First-principles data

WH (tungsten monohydride) (P6₃/mmc), under biaxial strain of -4.5% in the (0001) plane by r²SCAN → lowest optical-branch frequency at the BZ center (negative for an imaginary mode) 149.9 cm^-1
HfY₂P₃ (P3̄m1) by AM05 → volume 20.1 Å³/atom
Pb₃O₄ (lead(II,IV) oxide) (Pbam), under biaxial strain of +0.75% in the (100) plane by GGA-PBEsol → static εr 27.2 [observed: unstrained Pb3O4 (P42/mbc): static permittivity = 17.8]
Cd₅S₃Te₂ (I4̄m2), -0.75% uniaxial strain parallel to [001] by GGA-PBEsol (remark: without LO-TO splitting) → highest Γ-point phonon frequency 268 cm^-1
Sn₂Cd₂As₃Sb (C2) by GGA-PBEsol → enthalpy of formation -0.06 eV per atom
Mg₆SSe₂Te₃ (Pm), under biaxial strain of +2.4% in the (100) plane by GGA-PBEsol → volume 29.4 Å³/atom
InB3P2Sb2 (Cmm2) by optPBE-vdW (remark: doubtful: it includes the strain energy of another functional's geometry) → enthalpy of formation 0.33 eV per atom
SrNiAuGa (R3m) by BEEF-vdW → enthalpy of formation -0.44 eV per atom
D03 GaFe₃, at 6 GPa by HISS → net spin moment 2.21 μ_B/atom
FePt2Cd (P4/mmm) by r²SCAN → net spin moment 0.98 μ_B/atom
Zn₂Cd₂MgO₅ (Imm2) by MACE-MPA-0+D3(BJ) (machine-learned potential) (remark: without LO-TO splitting) → highest Γ-point phonon frequency 543 cm^-1
NiAs-type NbS (P63/mmc) by HISS → calculated band gap 0.00 eV